DFT results

Within r2SCAN+rVV10, NaAs4O6Cl [No. 191] is found to have a formation energy of -1.40 eV/atom.

HfBeO3 [No. 167] was studied in DFT-PBE, where its net magnetic moment equals 0.00 μB/atom.